Calculated properties

ferrous selenide (FeSe), isolated sheet, biaxial strain ε∥ = +1.5% / DFT (LDA) (remark: doubtful) / frequency of the lowest Γ-point optical mode (negative values denote imaginary frequencies): 151.5 cm^-1